Computed values

## F-43m CdSe(110) on R3m GeTe(11-20)
r2SCAN+rVV10 with HSE06 band edges results
valence band offset ΔE_v (positive if lower in GeTe): -1.44 eV
conduction band offset ΔE_c (positive if lower in GeTe): -0.75 eV

## P63mc GaN(11-20) on Pna21 CdP2(100)
r2SCAN+rVV10 with HSE06 band edges results
valence band offset ΔE_v (positive if lower in CdP2): -1.03 eV
conduction band offset ΔE_c (positive if lower in CdP2): 0.05 eV

## cubic copper tantalum selenide (110) deposited on tetragonal InGaAs2(112) [zincblende (110)]
r2SCAN+rVV10 with HSE06 band edges results
valence band offset ΔE_v (positive if lower in InGaAs2): -0.34 eV
conduction band offset ΔE_c (positive if lower in InGaAs2): 1.50 eV

## tetragonal cadmium silicon arsenide (110) deposited on cubic aluminum arsenide (110)
r2SCAN+rVV10 with dielectric-dependent hybrid r2SCAN band edges results
remark: not checked against measurements
valence band offset ΔE_v (positive if lower in AlAs): 0.45 eV
conduction band offset ΔE_c (positive if lower in AlAs): -0.25 eV

## P63/mmc SrIn2P2(10-10) on R-3m KDyS2(10-14)
r2SCAN+rVV10 with HSE06 band edges results
remark: 4f levels left out
valence band offset ΔE_v (positive if lower in KDyS2): 2.59 eV
conduction band offset ΔE_c (positive if lower in KDyS2): 0.43 eV

## orthorhombic La3TaO7(001) deposited on cubic LuNiSb(110)
r2SCAN+rVV10 with HSE06 band edges results
valence band offset ΔE_v (positive if lower in LuNiSb): -3.56 eV
conduction band offset ΔE_c (positive if lower in LuNiSb): 1.02 eV

## tetragonal copper aluminum diselenide (110) deposited on tetragonal AlGaAs2(112) [zincblende (110)], coincidence cell 3
r2SCAN+rVV10 results
remark: not checked against measurements
valence band offset ΔE_v (positive if lower in AlGaAs2): 0.02 eV
conduction band offset ΔE_c (positive if lower in AlGaAs2): 0.16 eV

## F-43m ZnSe(100) on F-43m GaAs(100), fit 2
r2SCAN+rVV10 with dielectric-dependent hybrid r2SCAN band edges results
valence band offset ΔE_v (positive if lower in GaAs): -0.76 eV
measured: the interface of GaAs with ZnSe: valence band offset = 0.96 eV (in size, (110) face, ZnSe grown on GaAs (110) at 300 C, XPS)

## F-43m CdTe(100) on I-42d AgInTe2(001), fit 2
r2SCAN+rVV10 results
remark: not checked against measurements
valence band offset ΔE_v (positive if lower in AgInTe2): -0.42 eV
conduction band offset ΔE_c (positive if lower in AgInTe2): 0.12 eV

## Pmc21 ScAlN2(100) [wurtzite (11-20)] on P-3m1 SrMg2Sb2(10-11)
r2SCAN+rVV10 with HSE06 band edges results
valence band offset ΔE_v (positive if lower in SrMg2Sb2): -0.84 eV
conduction band offset ΔE_c (positive if lower in SrMg2Sb2): 2.08 eV

## rhombohedral RbLaSe2(0001) deposited on silica(101) [P41212]
r2SCAN+rVV10 with HSE06 band edges results
valence band offset ΔE_v (positive if lower in SiO2): 4.81 eV
conduction band offset ΔE_c (positive if lower in SiO2): 0.13 eV

## tetragonal AlGaAs2(100) [zincblende (110)] deposited on tetragonal AlInP2(112) [zincblende (110)], coincidence cell 3
HSE06 hybrid DFT results
remark: not checked against measurements
valence band offset ΔE_v (positive if lower in AlInP2): 0.40 eV
conduction band offset ΔE_c (positive if lower in AlInP2): -0.02 eV

## rhombohedral Ba3As2O8(01-12) deposited on cubic indium antimonide (110)
r2SCAN+rVV10 with HSE06 band edges results
valence band offset ΔE_v (positive if lower in InSb): -3.34 eV
conduction band offset ΔE_c (positive if lower in InSb): 2.84 eV

## cubic beryllium sulfide (110) deposited on cubic iridium triphosphide (110)
r2SCAN+rVV10 with HSE06 band edges results
valence band offset ΔE_v (positive if lower in IrP3): -2.74 eV
conduction band offset ΔE_c (positive if lower in IrP3): 0.64 eV

## orthorhombic thorium disulfide (011) deposited on rhombohedral Ba3W2O9(01-12)
r2SCAN+rVV10 with HSE06 band edges results
valence band offset ΔE_v (positive if lower in Ba3W2O9): 2.45 eV
conduction band offset ΔE_c (positive if lower in Ba3W2O9): -0.82 eV

## tetragonal InGaSb2(100) [zincblende (110)] deposited on cubic zinc telluride (110)
r2SCAN+rVV10 results
remark: not checked against measurements
valence band offset ΔE_v (positive if lower in ZnTe): 0.79 eV
conduction band offset ΔE_c (positive if lower in ZnTe): -0.93 eV

## I-42d SiO2(101) on P63/mmc MgMoN2(0001)
r2SCAN+rVV10 with HSE06 band edges results
valence band offset ΔE_v (positive if lower in MgMoN2): -4.09 eV
conduction band offset ΔE_c (positive if lower in MgMoN2): 2.45 eV

## orthorhombic SrGd2O4(001) deposited on cubic spinel zinc thioaluminate (110)
r2SCAN+rVV10 with HSE06 band edges results
remark: 4f levels left out
valence band offset ΔE_v (positive if lower in ZnAl2S4): -0.58 eV
conduction band offset ΔE_c (positive if lower in ZnAl2S4): 1.09 eV

## trigonal germanium dioxide (10-11) deposited on rhombohedral boron(11-20)
r2SCAN+rVV10 with HSE06 band edges results
valence band offset ΔE_v (positive if lower in B): -5.16 eV
conduction band offset ΔE_c (positive if lower in B): -1.78 eV

## trigonal silicon nitride (10-10) deposited on orthorhombic ZrGeTe4(010)
r2SCAN+rVV10 with HSE06 band edges results
valence band offset ΔE_v (positive if lower in ZrGeTe4): -1.24 eV
conduction band offset ΔE_c (positive if lower in ZrGeTe4): 4.27 eV

## cubic lead selenide (100) deposited on orthorhombic Ag2GeS3(010)
r2SCAN+rVV10 with HSE06 band edges results
valence band offset ΔE_v (positive if lower in Ag2GeS3): 0.85 eV

## monoclinic strontium dialuminate (001) deposited on cubic LuNiSb(110)
r2SCAN+rVV10 with HSE06 band edges results
valence band offset ΔE_v (positive if lower in LuNiSb): -4.07 eV
conduction band offset ΔE_c (positive if lower in LuNiSb): 1.18 eV

## Pm-3m Rb3AuO(110) on Cc Ga2Se3(010)
r2SCAN+rVV10 with HSE06 band edges results
valence band offset ΔE_v (positive if lower in Ga2Se3): 1.41 eV
conduction band offset ΔE_c (positive if lower in Ga2Se3): 0.33 eV

## cubic germanium telluride (100) deposited on antifluorite potassium telluride (111)
r2SCAN+rVV10 with HSE06 band edges results
valence band offset ΔE_v (positive if lower in K2Te): 0.68 eV
conduction band offset ΔE_c (positive if lower in K2Te): -1.82 eV

## orthorhombic lanthanum rhodate (100) deposited on orthorhombic HfGeTe4(010)
r2SCAN+rVV10 with HSE06 band edges results
valence band offset ΔE_v (positive if lower in HfGeTe4): -1.05 eV
conduction band offset ΔE_c (positive if lower in HfGeTe4): 0.44 eV

## I4/mmm SnF4(001) on I41/a BaMoO4(001)
r2SCAN+rVV10 with HSE06 band edges results
valence band offset ΔE_v (positive if lower in BaMoO4): -4.50 eV
conduction band offset ΔE_c (positive if lower in BaMoO4): -4.48 eV

## orthorhombic silicon disulfide (010) deposited on tetragonal barium titanate (100)
r2SCAN+rVV10 with HSE06 band edges results
valence band offset ΔE_v (positive if lower in BaTiO3): -0.52 eV
conduction band offset ΔE_c (positive if lower in BaTiO3): 0.08 eV

## tetragonal Ba2ZrO4(001) deposited on B3 aluminum antimonide (110)
r2SCAN+rVV10 with HSE06 band edges results
valence band offset ΔE_v (positive if lower in AlSb): -2.85 eV
conduction band offset ΔE_c (positive if lower in AlSb): 0.21 eV

## zinc-blende boron nitride (100) deposited on rhombohedral germanium telluride (11-20)
r2SCAN+rVV10 with HSE06 band edges results
valence band offset ΔE_v (positive if lower in GeTe): -1.76 eV
conduction band offset ΔE_c (positive if lower in GeTe): 3.32 eV

## Pnma CuSbS2(001) on P4mm PbTiO3(100)
r2SCAN+rVV10 with HSE06 band edges results
valence band offset ΔE_v (positive if lower in PbTiO3): 0.38 eV
conduction band offset ΔE_c (positive if lower in PbTiO3): -0.84 eV

## cubic aluminum arsenide (111)A deposited on indium monoselenide (0001) [P-6m2]
r2SCAN+rVV10 with HSE06 band edges results
valence band offset ΔE_v (positive if lower in InSe): 0.95 eV
conduction band offset ΔE_c (positive if lower in InSe): 1.82 eV

## P63/mmc MoS2(0001) on F-43m AlAs(110)
r2SCAN+rVV10 with HSE06 band edges results
valence band offset ΔE_v (positive if lower in AlAs): 0.05 eV
conduction band offset ΔE_c (positive if lower in AlAs): -0.48 eV